Task: estimate the PBEsol ΔSCF on r2SCAN geometries result for Cu_Zn in zinc blende ZnSe (No. 216) (charge -1, atom: Se with 1 Cu at 2.41 Å and 3 Zn at 2.42 Å, 2.4 Å from the defect) (remark: such values missed their lab check, which had only other elements).
Answer: E_B(Se 3d) − E_B(Se 3d, perfect crystal) -0.56 eV